{"formula": "V_O near the a-ZrO2/a-Al2O3 interface", "case": "d = 1.1 Å from interface 2 into a-Al2O3, first shell 2 Al / 1 Zr", "xc": "hybrid DFT (HSE06)", "remark": "one site in one model; a metastable level; a lower structure may be missing; this method missed its lab check", "+2/+1 CTL referenced to the VBM of amorphous ZrO2 [eV]": 4.20, "trap level (+2/+1) below E_C of a-ZrO2 [eV]": 0.86, "+2/+1 CTL referenced to the VBM of amorphous Al2O3 [eV]": 3.84, "trap level (+2/+1) below E_C of a-Al2O3 [eV]": 1.60}